Calculations on a neutral Sc vacancy in Sc2RhGa8 (P4/mmm) (33-atom cell, from the pure elements) with r2SCAN+D3(BJ)-ATM yield a defect formation energy of 2.62 eV.

With optPBE-vdW, we obtain for the (100) face of barium gallium bismuth oxide (Ba₇GaBi₂O₂) (I4/mmm, no. 139) (film thickness 7.9 Å) (remark: doubtful: it includes the strain energy of another functional's geometry) a surface energy of 0.56 J/m².